{"compound": "La5YO9", "space_group": "P3m1", "method": "PBEsol", "n∞ (orientational average)": 2.200, "birefringence n∥ − n⊥ relative to the optic axis": -0.022}
{"compound": "Ga3B4P7", "space_group": "I-4m2", "system": "at 6 GPa", "method": "DD-r²SCANH", "computed minimum direct band gap [eV]": 1.014}